Computed values

[r2SCAN+rVV10] Cu(100) surface carrying 15.8 adsorbed fluorine atoms per nm², with no termination before adsorption, 1.01 nm² cell (remark: a rebuilt layer, which a real surface needn't reach; from a provisional projection): average F-Cu ICOHP for added F bonded to 3 Cu (at least one of them more than 0.6 Å above the F) = -1.25 eV, bond order (ICOBI) averaged over the bonds from added F to its Cu neighbours (3 bonded, one or more over 0.6 Å higher than the F) = 0.14
[HSE06 hybrid DFT] oxygen vacancy with incorporated hydrogen near the interface between amorphous SiO2 and the amorphous InGaZnO4 beneath it, 1.5 Å into the amorphous SiO2 from interface 2 (remark: one site in one model; includes a wider rearrangement of the stack; an unsure charge correction; the passivant doesn't stay bonded at the defect; binding against interstitial H probably comes from the glass's unlike sites, not an attraction; not checked against measurements): binding energy of H relative to interstitial H at 4.1 Å into the amorphous SiO2, positive for bound, EF at the a-InGaZnO4 midgap = 0.98 eV
[r2SCAN+rVV10] amorphous ZrSiO4, reaction Si-O + H2 → Si-H + H-O of one molecule with one Si-O bond, at one 1.64 Å bond picked as typical, with the attacked Si bonded to 4 O, and the leaving O to 2 Si at an angle of 120° to the bond (remark: barely checked against measurements; a learned potential made the glass; other bonds change too; probably about 0.2 eV too low, to judge by coupled cluster on molecules; the search is unsure in glasses with a metal; the highest of 2 saddles): reaction barrier measured from the free molecule and the empty glass = 2.42 eV, E_act with respect to the molecule's most favorable state next to the bond = 2.35 eV
[RPBE//rev-vdW-DF2] reaction H2* → 2 H* on I-precovered (6.0 nm⁻²), Al/Sc-terminated Al3Sc(111), 1.16 nm² cell (remark: it binds differently on the clean surface): transition-state destabilisation relative to the clean surface, both energies referenced to the gas (positive = less stable) = 0.27 eV
[rev-vdW-DF2] the reaction Ru(C2H5)Cp(CO)2* → Ru(C2H4)Cp(CO)2* + H* on Ru(10-15) precovered with 8.9 CO per nm², 1.69 nm² cell: C–H distance in the transition state, breaking bond = 1.61 angstrom, magnitude of the TS imaginary frequency with the slab atoms held fixed = 916 cm-1, total net Bader charge of the adsorbed species in the TS geometry = -0.63 e, zero-point energy correction to the forward activation energy = -0.20 eV
[r2SCAN meta-GGA] a Si dangling bond (backed by two Si and one O) with added S near the interface of HfO2/SiO2 on Si(001), 0.6 Å into the Si from interface 1, the upper (001) face of Si against SiO2 (remark: one site in one model; a lower structure may be missing; the passivant also bonds to other atoms; its rebonding leaves an atom further out short of a bond; the same calculation in HSE06 missed its lab check): Fermi energy relative to the Si VBM at which charge states 0 and -1 are equally stable = 0.22 eV
[r2SCAN+rVV10] BPSG with an atomic ratio B:P:Si = 3:2:14 (modeled as Si28B6P4O75), reaction Si-O + CH3OH → Si-OCH3 + H-O of one molecule with one Si-O bond, at one 1.66 Å bond picked for a low transition state, with the attacked Si bonded to 4 O, and the leaving O to 1 P and 1 Si at an angle of 123° to the bond (remark: this method missed its lab check on reaction energies; the glass is a bond-switching model; other bonds change too; includes a lasting rearrangement of the glass): energy change on reaction, starting from the free gas and the gas-free glass (negative when favoured) = -0.65 eV
[r2SCAN meta-GGA] amorphous In-Ga oxide (In:Ga = 1:2), O atom (bonded to 1 In and 2 Ga; 3.20 Å from the defect) at an O vacancy (charge 0; the missing O was bonded to 3 Ga; nearest metals Ga at 1.6 Å, Ga at 1.7 Å, Ga at 2.3 Å, Ga at 2.9 Å and Ga at 3.1 Å) (remark: such values missed their lab check; a learned potential made the glass): nuclear quadrupole coupling constant C_Q of ¹⁷O = 4.42 MHz, quadrupolar asymmetry parameter ηQ = 0.23
[HSE06 ΔSCF] N-incorporated SiO2 on 4H-SiC(11-20), Si atom (bonded to 4 C at 1.88 to 1.91 Å; 4.2 Å from the defect's centre; 5.3 Å into the 4H-SiC from the interface) at interstitial H (charge +1; 1.9 Å into the 4H-SiC from the interface) in a stack (remark: atoms' shifts narrowly missed their lab check; one small model of the interface; the frozen core made Si's shifts 12% too large in test molecules): Si 2p core-level shift (CLS) referenced to the same atom in the defect-free cell = 0.40 eV
[HSE06 hybrid DFT] ordered Hf0.5Zr0.5O2 (space group Pc, #7), defect pair of tantalum on the hafnium site and a hydrogen interstitial, an ordered alloy, in its lowest form at each charge (remark: the supercell may bias an open shell's anisotropy; not checked against measurements): variation in defect formation energy with Fermi level at the top of the valence band, charge state -1, isotropic volume change of -1.5% = 32 meV, variation in defect formation energy with Fermi level at the top of the valence band, charge state -1, isotropic volume change of +1.5% = -35 meV, ΔE_form (-2% biaxial strain, (001) plane, q = -1, EF at VBM) = -173 meV, ΔEf (q = -1, EF = E_VBM) at -1% strain under uniaxial stress along [100] = -52 meV, ΔEf (q = -1, EF = E_VBM) at +1% strain under uniaxial stress along [100] = 41 meV
[ωB97M-V without VV10//ωB97X-D3(BJ)] gaseous W(CO)4(PMe3), name: tetracarbonyl(trimethylphosphine)tungsten: μ_tot = 6.61 D
[r2SCAN molecular dynamics] m-HfO2(-111) fluorinated to 18.3 F atoms/nm², recoil ejection of HfF from the surface, kick 25° from the outward normal at a random open azimuth to the group HfF as a whole, which has 3 Hf-O and 4 Hf-F bonds to the surface and whose Hf lies 1.78 Å below the highest atom, 1.31 nm² cell at 0 K, one trajectory after a recoil of 13.0 eV, the departing fragment being the kicked atoms with any ligands that hung on them, less any that have broken away (remark: may be off, as the trajectory didn't conserve energy well): peak binding force on the escaping fragment = 4.60 eV/Å, rise of the departing fragment at the maximum attractive force = 2.30 angstrom